{"formula": "Zn4Si3GeAs8", "sg": "C2", "xc": "SevenNet-l3i5 (machine-learned potential)", "formation energy [eV per atom]": -0.2}
{"formula": "Ta5TiFe2", "sg": "P-4m2", "xc": "HSE06", "remark": "doubtful: the cells may differ in a second way, such as a distortion that only some of them made, so their differences needn't come from the stated change", "energy of mixing from Ta3Fe and Ti3Fe in the Pm-3n structure [meV/atom]": -5.112}
{"formula": "In2Ga2N3As", "sg": "P3m1", "case": "Sn_{As}, sublattice concentration 1/4", "xc": "r²SCAN", "remark": "doubtful", "density of states within about 0.4 eV of the Fermi level [states/eV per atom]": 0.108}
{"formula": "Au7CuIn2Sb2", "sg": "Fmmm", "xc": "PBEsol", "density of states within about 0.4 eV of the Fermi level [states/eV per atom]": 0.379}
{"formula": "Ti6MoCu", "sg": "I4/mmm", "case": "(100) surface, 10.7 Å film", "xc": "PBEsol", "calculated band gap [eV]": 0.0}
{"formula": "CsNiI3", "sg": "P63/mmc", "case": "(10-10)-oriented surface, 6.8-Å-thick slab", "xc": "LDA+U+SOC", "remark": "not the ground state", "largest spin moment on one atom [μB]": 1.457}
{"formula": "MgAg2GeO4", "sg": "I-4", "xc": "LDA", "formation energy [eV per atom]": -1.5}
{"formula": "Sb8Se3", "sg": "C2/m", "case": "neutral V_{Sb} (site 1 of 4), Se-rich limit, 44-atom supercell", "xc": "LDA", "remark": "doubtful: it includes the strain energy of another functional's geometry", "formation energy [eV]": 1.5}